Computed values

rock-salt TiN in Fm-3m (+1.2% biaxial strain in the (111) plane) was studied in r²SCAN, where its D(E) averaged from about 0.2 eV below to about 0.2 eV above E_F equals 0.419 states/eV per atom, its avg. Fermi velocity v_F equals 7.081 10⁵ m/s, its polarization-averaged intraband plasma energy equals 7.726 eV, its unscreened plasma energy in the basal plane equals 7.671 eV, its Drude ħω_p (c-axis component) equals 7.835 eV and its directionally averaged resistivity–mean free path product equals 6.111 10⁻¹⁶ Ω m². In experiments on unstrained TiN (Fm-3m), the plasma energy is 7 eV. Within PBEsol, YAu4In in No. 65 is found to have a D(E) averaged from about 0.2 eV below to about 0.2 eV above E_F of 0.345 states/eV per atom, a polarization-averaged intraband plasma energy of 4.896 eV and a directionally averaged resistivity–mean free path product of 15.00 10⁻¹⁶ Ω m².